Computed values

Crystal  Symmetry  Case  Functional  Remark  Result
isolated B adatom on Hf(0001)  -  -  DFT-PBEsol  the same calculation in r2SCAN+rVV10 missed its lab check on barriers  lowest hopping diffusion barrier 0.520 eV
substitutional Ni on a top-layer Ti site of the Si/Ti-terminated C54 TiSi2(131) surface  -  axes chosen so that a < b < c  r²SCAN+rVV10 on rescaled rev-vdW-DF2 geometries  the same calculation in rev-vdW-DF2 missed its lab check on pure metals  Ni-for-Ti replacement energy (reference states: ferromagnetic solid for Ni, elemental solid for Ti) 0.12 eV; segregation energy E_seg with respect to the same type of site at a depth of 4.6 Å (negative if this site is favoured) -1.82 eV
beta-gallia  C2/m  nitrogen–vacancy defect pair (N(O)–V(Ga)), 4 O around the Ga site (mean 1.84 Å) and 3 Ga around the O site (mean 1.87 Å), M = 1 μ_B for charge -1, 0 μ_B for charge -2, charge -2 in its metastable form  HISS  one charge is never the lowest (negative U); the host also self-traps holes; such barriers missed their lab check, and real ones can be far lower  non-radiative hole-capture barrier by Marcus theory, starting from charge state -2 1.06 eV
hexagonal lanthanum(III) oxide  -  substitutional nickel on the lanthanum site, total spin moment of 1 μB in the -2 charge state and 0 μB in the -3 charge state  DFT (r2SCAN)  it has rearranged away from the named sites; this method missed its lab check  (3-/2-) level relative to the valence band maximum 3.40 eV; (3-/2-) level's depth below the conduction band minimum 0.82 eV
initially bare 4H-SiC(11-20) after adsorption of 11.2 H per nm²  -  simulation cell with a 1.07 nm² cross-section parallel to the surface  r²SCAN+rVV10  -  q_H from Bader charge analysis, averaged over added H with 1 C in the first coordination shell 0.04 e; mean H-C bond length for added H bonded to 1 C 1.098 Å
O vacancy near the interface of ZrO2/SiO2 on the Si(001) substrate  -  amorphous SiO2 at its second interface with ZrO2 (interface 3), 0.8 Å into the SiO2, site with 1 bonds to Si and 2 to Zr  DFT (r2SCAN)  one site in one model; a metastable level in HSE06; a nearby site is lower; a lower state of another sort isn't counted; the same calculation in HSE06 missed its lab check  Fermi energy relative to the Si VBM at which charge states +1 and 0 are equally stable 0.01 eV
interfacial N dangling bond backed by three Ga, with F added, in SiO2 on the polar faces of Al0.25Ga0.75N  -  distance from interface 2 1.1 Å, within Al0.25Ga0.75N, (000-1) N-face in contact with SiO2  hybrid DFT (HSE06)  one site in one model; the site was built around H, so may be tight; a lower structure may be missing; the passivant doesn't stay bonded at the defect; the defect moves or rebonds away from this site; not checked against measurements  energy required to remove the F atom to a free neutral atom at fixed defect charge -1 1.39 eV; binding energy with respect to free atomic fluorine for a Fermi level at the Al0.25Ga0.75N conduction-band edge (positive means favourable) 2.59 eV
aqueous cleavage of the Si-C bond of Si(OH)2-CH2 in the ring Si(OH)2CH2(SiH2CH2) (a cluster model of SiC or SiCO) by HF  -  3 additional explicit water molecules, 1 M etchant, associative mechanism  DLPNO-CCSD(T)/CBS//B3LYP-D4 plus ωB97M-V/SMD solvation  this method missed its lab check  free energy of activation ΔG_act (25 °C, max. rise from reactants or any prior minimum) 104.5 kJ mol⁻¹; decadic logarithm of the Eyring–Polanyi rate per bond in s⁻¹ at 25 °C with etchant at 1 mol dm⁻³ -5.5
the reaction Mo((CH3)3CN)2(N(CH3)2)2* → Mo((CH3)3CN)(N(CH3)2)2* + (CH3)3CN* on Mo(321) precovered with 7.8 O per nm²  -  1.67 nm² cell  rev-vdW-DF2  this method missed its lab check on clean surfaces' barriers; the layer rearranges into a higher form than its reference, and a lower one may exist; it may split as it lands  activation energy (E_a) relative to the adsorbed reactant state 0.54 eV
α-cristobalite SiO2(101) with a single-silanol density of 4.9 nm⁻²  -  band of the Si-O stretch of OH bonded to Si and Sn (one mode per cell) at the reacting site after the step Sn-O-H* + HfCl4 → Sn-O-HfCl3* + HCl (earlier: SnCl4 binds at O-H and loses Cl as HCl, then H2O replaces the grafted group's Cl with OH, releasing HCl (three times)), cell covering 1.6 square nanometres  DFT-PBEsol  such values missed their lab check in r2SCAN+rVV10; the product may have lower forms; less sure, as it couples to atoms that were held  harmonic vibrational wavenumber ν̃ 793 cm⁻¹
SiO2/Si(110) interface with a nearby oxygen vacancy  -  5.0 Å into the amorphous SiO2 from interface 1, total charge 0, reaction: Si-Si + a free H atom → Si• + H-Si, or a bridge of H  HISS  one path at one site in one model; not checked against measurements  forward reaction barrier 1.45 eV; E_a,rev 3.04 eV; reaction energy -1.59 eV
Y-substituted perovskite BaZrO3 (1 Y_Zr + 1 H_i per 8 f.u.)  -  lowest-energy config. found, stress = 0, SG P1, pseudocubic a ≤ b ≤ c, single domain, 0 K, const. strain  r²SCAN+rVV10 with PBEsol's Born charges and ε∞  this method missed its lab check; the cell is polar, so this may be a frozen ferroelectric's response  mean static dielectric constant ε_0 44.7; static dielectric tensor component ε_aa 40.4; static κ along the b axis 52.2; static permittivity parallel to the c axis 41.4
wurtzite ZnO  P63mc  interstitial Fe, charge +2, 4 unpaired electrons, no free-carrier scattering, 1e20 defects/cm³, averaged over directions  HSE06 (partly with r²SCAN force constants) + T-matrix and Boltzmann transport  the same calculation in r2SCAN missed its lab check on dopants that give free carriers; the defect's scattering is probably a little low; leaves out scattering by the defect's spin or reorientation  lattice thermal conductivity at 300 K with a boundary scattering length of 20 nm 8.04 W/m·K; lattice thermal conductivity at 300 K with a boundary scattering length of 100 nm 13.3 W/m·K; lattice thermal conductivity at 300 K with a boundary scattering length of 1000 nm 19.9 W/m·K
phosphorus at the coincidence-lattice interface between Ru(0001) and the N-terminated (0001) face of WC-type TaN  -  substituting on the most open Ru site, one solute atom per 1.01 nm², matched at 16:13 surface cells, rotated by 13.9°, TaN strained by 2.2% and 2.2%  DFT (r2SCAN)  not checked against measurements; an idealized interface, with no sites tried inside the TaN  ΔE_seg (bulk Ru substitutional reference, negative = exothermic segregation) -0.26 eV
monoclinic HfO2(-111) bearing 2.3 terminal OH, 2.3 bridging OH and 2.3 H2O per nm² (hydroxylated)  -  reaction O-H* + HfCl4 → O-HfCl3* + HCl (first ligand exchange), calculated in a cell of 1.31 square nanometers  HSE06-D3(BJ)//r²SCAN+rVV10  not checked against measurements; other bonds change too  reaction energy with reactants and products at infinite separation -1.56 eV
Mo3Si (trimolybdenum silicide)  Pm-3n  substitutional hafnium on the molybdenum site  DFT (r2SCAN)  not checked against measurements  solution energy of Hf relative to bulk Hf and bulk Mo -0.13 eV
surface-fluorinated monoclinic HfO2(-111) (F coverage: 18.3 atoms/nm²)  -  reaction Hf* + 4 F* + 3 NH3(g) → Hf vacancy + HfF(NH2)3(g) + 3 HF(g) at a top Hf atom (originally bonded to 6 F; already out on the surface, 6.3 Å from its lattice site), rebuilt surface geometry, in-plane cell area 1.31 nm²  HSE06-D3(BJ)//r²SCAN+rVV10  r2SCAN+rVV10 missed its lab check on which materials etch; the surface has many rebuilt forms, and lower ones may exist; the surface is metastable, as it has a lower form  overall reaction energy, normalized per atom removed 5.91 eV
(001) SnF4 surface  -  reaction Sn(CH3COO)4* → Sn vacancy + Sn(CH3COO)4(g) at a top Sn atom (originally bonded to 6 F), simulation cell with a 1.65 nm² cross-section parallel to the surface  rev-vdW-DF2//r²SCAN+rVV10  not checked against measurements  E_des of the etch product 3.18 eV
solid Fe(C10H12O)(CO)3 (C10H12O has SMILES CC(=O)C=CC1=CCCC=C1)  -  molecular crystal in the P21/c structure, primitive cell of 4 formula units  rev-vdW-DF2  -  mass per unit volume 1.612 g/cm3; lattice constant along the unique axis 5.734 Å; wavenumber of the softest optical mode at Γ 25 cm⁻¹
polar orthorhombic (Pca21) Hf0.25Zr0.75O2 with Al on 12.5% of the cation sites and compensating vacancies on 3.12% of the O sites  -  stress-free, one quasi-random Zr21Hf7Al4O62 cell, single domain, axis 1 the long one and 3 along the polarization as counted from fluorite  r²SCAN+rVV10  a more distorted form of the stress-free polar phase is lower; functionals disagree widely  clamped-ion e33 0.47 C m⁻²; piezoelectric tensor component e33, internal-displacement contribution -3.95 C m⁻²
amorphous Al2O3 with 7.2 OH per nm²  -  Zr atom (in C11H24N3Zr; bonded to 3 N and 5 C, and to O of the surface) of reacted ZrCp(NMe2)3 (turned into C11H24N3Zr (with H from the slab, on O)), coverage 0.45 per nm²  PBEsol ΔSCF on r²SCAN+rVV10 geometries  its lab check passed, but had no case like this; one small patch, and a learned potential made the glass; the surface is metastable, as it has a lower form; its calibration, in a metal, may not carry over; other products may be lower; less sure for a transition metal in a compound  Zr 3d5/2 binding energy (referenced to the vacuum level of the adsorbate-free surface, calibrated to one measured line) 185.97 eV
PtAl2  Fm-3m  fluorite-type structure, in shear on (111) along [1-10], other stresses relaxed  DFT (r2SCAN)  -  bond length d of the most stretched Al–Al pair at a shear strain of 0% 2.949 Å; bond length d of the most stretched Al–Al pair at a shear strain of 1.4% 2.977 Å; bond length d of the most stretched Al–Al pair at a shear strain of 3.5% 3.023 Å; bond length d of the most stretched Al–Al pair at a shear strain of 7% 3.120 Å; bond length d of the most stretched Al–Al pair at a shear strain of 8.8% 3.183 Å
product complex of the gas-phase reaction Ru(cyclo[CHCHCHCHN])(EtCp) + Si(NH2)4 → Ru(cyclo[CHCHCHCHN])(NHSi(NH2)3) + EtCpH  -  singlet; second reactant: a molecular model of an amino group; surface modeled: silicon nitride; EtCpH: 1-ethylcyclopentadiene  PBE0-D3(BJ)//ωB97X-D3(BJ)  not checked against measurements  H − H(separated reactants) at 298 K 144.4 kJ mol⁻¹
polar orthorhombic ZrO2 with Sn substituting for 6.25% of the cations  -  (001) growth plane, -2% biaxial strain, disorder represented by a single quasi-random Zr30Sn2O64 supercell  DFT-PBEsol  not checked against measurements  lattice constant a 5.158 Å; b-axis lattice constant 4.947 Å; cell parameter c 5.141 Å
NbAs (niobium monoarsenide)  I4_1md  suspended (112)-oriented film, 0.68 nm in thickness,, asymmetric slab of 6 atomic layers, ordered Cl adlayer (3.2 atoms/nm²) on the Nb-terminated top surface  PBEsol on rescaled r²SCAN geometries  functionals differ widely on its moments  largest atomic moment, m_max 0.31 μB; algebraically smallest magnetic moment on any atom (largest moment defined as positive) -0.01 μB; sum of local magnetic moments per 13-atom cell 0.57 μB
AlIr  Pm-3m  iron diffusion by exchange with a vacancy, substituting for Ir, as a complex with a vacant Ir site  DFT (r2SCAN)  -  Bader charge of Fe in the lowest-energy configuration -1.01 e; local magnetic moment on Fe in the most stable configuration 0.61 μB; ground-state relaxation volume -9.2 Å³; minimum Fe-Al distance in the ground state 2.52 Å; minimum Fe-Ir distance in the ground state 2.99 Å
interstitial O near the a-HfO2/a-In3GaZn2O8 interface  -  5.9 Å deep in the a-HfO2 layer measured from interface 1, with bonds to 2 Hf and 1 O when charged +2, and to 3 Hf when charged -2  HISS  one site in one model; includes a wider rearrangement of the stack; the defect moves or rebonds away from this site; not converged with the cell's size; its depth differs with its charge; the same calculation in HSE06 missed its lab check  effective Hubbard correlation energy U of the defect at charge -1 -0.72 eV
zinc-blende Si0.5Ge0.5  F-43m  vacancy–hydrogen defect pair (V(Si)–H(i)), atomically ordered alloy, net magnetization 1 μB/cell (q = 0), 2 μB/cell (q = -1)  hybrid DFT (HSE06)  the spin is unsure  (-/0) level relative to the valence band maximum 0.45 eV; (-/0) level's depth below the conduction band minimum 0.65 eV
aqueous cleavage of the B-O bond of B(OH)2-OPO(OH)2 (a cluster model of borophosphosilicate glass) by H3PO4  -  3 additional explicit water molecules, 1 M etchant, associative mechanism  LC-ωPBE-D3(BJ)/SMD//B3LYP-D4  this method missed its lab check  Gibbs free energy of the product complex relative to the separated reactants at 25 °C -1.6 kJ mol⁻¹
diamond cubic elemental silicon  Fd-3m  zinc–carbon defect pair (Zn(Si)–C(i)), net spin moment: 0 μB for charge 0, 1 μB for charge -1, metastable defect configuration for charge 0  HSE06 + one-dimensional multiphonon theory  the same atoms are lower as another defect; other routes probably dominate; such values missed their lab check badly, and real capture can be far faster  electron-capture cross section of the 0 charge state at 300 K, direct multiphonon process 7.3e-23 cm²; electron-capture cross section of the 0 charge state at 150 K, direct multiphonon process 1.4e-24 cm²; electron-capture cross section of the 0 charge state at 450 K, direct multiphonon process 1.5e-21 cm²; direct multiphonon electron capture coefficient at 300 K for the defect in charge state 0 1.5e-15 cm³/s; thermal activation energy of σ_n near 300 K, electron capture at q = 0 0.18 eV
gallium-doped InAs (F-43m) with a dopant concentration of 5.6×10²⁰ atoms/cm³ (3.12% of the indium replaced)  -  ordered doping with neutral centers, lattice parameters constrained to undoped r2SCAN+rVV10 values, excluding spin-orbit coupling  TASK on r²SCAN geometries  not checked against measurements  relative conduction band velocity at E_F assuming one electron per dopant (doped over undoped, with the dopant-array band-folding correction) 1; Bloch spectral weight of the unfolded CB where E_F would lie if each dopant donated one electron 98 %; Ga character of the conduction band at the Fermi level corresponding to one electron per dopant 2.3 %; CB weight on replaced host atom (undoped, at E_F for n = N_dopant) 1.8 %
amorphous Ga-Zn oxide (Ga:Zn = 2:1)  -  O atom (bonded to 2 Ga and 1 Zn; 3.65 Å from the defect) at interstitial H (charge +1; as a hydroxyl; nearest metals Ga at 2.3 Å, Ga at 2.4 Å, Ga at 2.6 Å, Zn at 2.6 Å and Zn at 3.0 Å)  HSE06 on r²SCAN geometries  such values missed their lab check; a learned potential made the glass  ¹⁷O quadrupole coupling C_Q (eQV_zz/h) 4.75 MHz